Calculated properties

harmonic transition-state theory on RPBE//rev-vdW-DF2 gives HCHO(a) → HCO(a) + H(a) on the Ir(111) surface with a preadsorbed chlorine density of 7.8 atoms/nm² (simulation cell of 1.03 nm² in the surface plane) (remark: the layer rearranges into a higher form than its reference, and a lower one may exist; an adsorbed state may be short-lived; the search may have missed a lower arrangement of the layer; the reactant is unbound in this method, so this means little) a log10 of the forward rate constant in s⁻¹ at 200 °C of 9.3, a log10 of the forward rate constant in s⁻¹ at 300 °C of 9.9 and a log10 of the forward rate constant in s⁻¹ at 400 °C of 10.3.
harmonic transition-state theory on RPBE//rev-vdW-DF2 gives SiClN(CH3)2* dissociation into SiN(CH3)2* + Cl* on ScSi(010) (Sc/Si termination, c < a < b setting) (remark: the saddle is mainly another motion than the bond's breaking) a log10 of the forward rate constant in s⁻¹ at 200 °C of 12.0, a log10 of the forward rate constant in s⁻¹ at 300 °C of 12.0, a log10 of the forward rate constant in s⁻¹ at 400 °C of 12.0 and a lg(k_rev/s⁻¹) at 300 °C, site-normalised, unit coverages of -1.8.
harmonic transition-state theory on RPBE//rev-vdW-DF2 predicts that *CH3C(CH)O → *CH3C(C)O + *H over Pt(111) has a log10 of the forward rate constant in s⁻¹ at 200 °C of 8.3, a log10 of the forward rate constant in s⁻¹ at 300 °C of 9.3, a log10 of the forward rate constant in s⁻¹ at 400 °C of 10.1 and a lg(k_rev/s⁻¹) at 300 °C, site-normalised, unit coverages of 4.7.
harmonic transition-state theory on r²SCAN+rVV10//rev-vdW-DF2 gives the reaction Rh(cod)(Cp)* → Rh(cyclo[CCHCHCHCH])(cod)* + H* on Rh(211) precovered with 7.3 CO per nm² (1.78 nm² cell, cod: 1,5-cyclooctadiene) (remark: the same calculation in rev-vdW-DF2 missed its lab check on clean surfaces' barriers; an adsorbate's ring lies on the surface, and has nearly left its metal; the slab's lower magnetic state isn't used; may be too fast, as any rise to the separated fragments isn't counted) a log10 of the forward rate constant in s⁻¹ at 200 °C of 4.4, a log10 of the forward rate constant in s⁻¹ at 300 °C of 5.9 and a log10 of the forward rate constant in s⁻¹ at 400 °C of 6.9.